Crystal  Symmetry  System  Functional  Remark  Result  experiment
Hf2TlC MAX phase  -  -  r2SCAN+SOC  doubtful  density of states within about 0.4 eV of the Fermi level 0.255 states/eV per atom  -
MnO2  Fd-3m  (001) surface, 4.0 Å film  DFT-HSE06  not the ground state  electron affinity 5.23 eV  MnO2 (β, P42/mnm): electron affinity 5.29 eV (pyrolytic, high vacuum after heat treatment)
PuH3  P63/mmc  -  TASK  not the ground state  density of states within about 0.4 eV of the Fermi level 0.399 states/eV per atom; spin polarisation near the Fermi level 99.93 %; largest spin moment on one atom 4.982 μB  -
orthorhombic WTe2  -  two-dimensional crystal, 2-layer slab  r2SCAN+rVV10  -  density of states within about 0.2 eV of the Fermi level 0.147 states/eV per atom  -
BaRhO6I  P312  neutral He interstitial defect, 27-atom supercell  DFT-r2SCAN  -  largest shift of a host atom 0.038 Å  -
Ba2MgAs2  Cmc21  -  DFT-r2SCAN  -  lattice constant a 4.598 Å; lattice constant b 17.39 Å; lattice constant c 8.193 Å  -
PtAg3Zn4  -  slab model of the (110) surface, thickness ≈ 8 Å, Au substituted for the outermost Ag  DFT-HSE06  -  theoretical band gap 0.00 eV  -
Mg2Sn3O8  C2/m  -  WC  -  mean electron effective mass 0.27 electron masses  -
SnGe4  Cm  neutral Ge vacancy (site 6 of 8), 30-atom supercell, Ge-rich conditions  r2SCAN+rVV10  doubtful: it includes the strain energy of another functional's geometry  formation energy 2.13 eV  -
KFeAgF6  C2  -  DFT-PBEsol  -  theoretical gap between filled and empty levels 0.353 eV  -
NaCl-type LiI  -  (110) surface, d_slab = 10.5 Å  DFT-HSE06  -  theoretical band gap 4.55 eV  bulk LiI (Fm-3m): band gap 5.9 eV
LaSbO4  C2/c  -  DFT-HSE06  -  theoretical band gap 4.27 eV  -
PtS  P42/mmc  Mo replacing Pt, 12.5% Mo doping  PBEsol+DMFT  -  largest lasting moment of a d shell in the paramagnet 3.369 μB; largest instantaneous moment of a d shell 3.555 μB  -
PtCu2  I41/amd  (101) surface, 10.9 Å film  DFT-r2SCAN  -  density of states within about 0.2 eV of the Fermi level 0.509 states/eV per atom  -
TiNbCo6  Fm-3m  -  optB86b-vdW  -  density of states within about 0.4 eV of the Fermi level 1.245 states/eV per atom  -
Ga3AlPAs3  P3m1  S replacing P, 1/4 substitution  DFT-r2SCAN  doubtful  theoretical widest gap near the Fermi level 0.785 eV  -
CoPS  Pmn21  neutral S on the P site, 24-atom supercell  HISS  -  theoretical gap between filled and empty levels 0.000 eV; net spin moment of the cell 1 μB; largest spin moment on one atom 0.736 μB  -
AuAg5  P-62m  Pd replacing Ag (next to 9 Ag and 3 Au), 1/30 substitution  DFT-r2SCAN  doubtful  substitution energy -0.33 eV  -
TlCl  Fm-3m  (001) surface, d_slab = 9.5 Å  DFT-r2SCAN  -  surface energy 0.11 J/m²  -
Sc6SiS5  C2/m  -  EV93  -  density of states within about 0.4 eV of the Fermi level 0.442 states/eV per atom  -
MgLa3Pt2AuIn2  Amm2  Ge replacing In, 1/8 substitution  DFT-HSE06  -  density of states within about 0.4 eV of the Fermi level 0.516 states/eV per atom  -
Pt2Sn  I4/mmm  (100) surface, d_slab = 3.9 Å  DFT-PBEsol  -  work function 4.92 eV  -
Na2CdGe2S6  Cc  -  DFT-HSE06  -  theoretical widest gap near the Fermi level 3.490 eV; theoretical gap between filled and empty levels 3.490 eV  -
RbLi2SbBr6  R-3  (11-20) surface, d_slab = 10.3 Å  DFT-r2SCAN  doubtful: it includes the strain energy of another functional's geometry  surface energy 0.16 J/m²  -
Ag4Zn  C2/m  Cd substituting for Ag, 1 in 24  WC  doubtful: it includes the strain energy of another functional's geometry  substitution energy -0.08 eV  -
Sn5Ge6C  Cm  neutral Sn on the Ge site (site 5 of 6), 36-atom host supercell, chemical potentials taken from the elemental phases  MACE-MPA-0 (machine-learned potential)  -  formation energy 0.10 eV  -
Sn2ZnO3  Pmn21  -  AK13  -  onset of strong absorption (10 per μm) 2.582 eV; reflectance at 589 nm 17.82 %; refractive index at 589 nm 2.461; extinction coefficient at 589 nm 0.000; refractive index at 193 nm 1.721; extinction coefficient at 193 nm 0.891  -
Ta5Mo3  P4/mmm  neutral Ta vacancy (site 3 of 3), 32-atom supercell, Mo-rich conditions  DFT-PBEsol  -  formation energy 4.03 eV  -
CaSn4Se6  -  slab model of the (100) surface, ≈9-Å-thick layer, indices in the ordered crystal's lattice basis  DFT-HSE06  -  theoretical band gap 0.00 eV  -
LaPd4Sn6  I-42m  (001) surface, 10.0 Å film  DFT-r2SCAN  -  work function 4.49 eV  -
WGe2  I4/mmm  Ag replacing Ge, 1/18 substitution  DFT-r2SCAN  -  substitution energy 1.54 eV  -
Rb2Co2NiS4  Fmmm  Fe replacing Ni, 1/4 substitution  DFT-r2SCAN  -  net spin moment of the cell 10 μB; largest spin moment on one atom 2.161 μB  -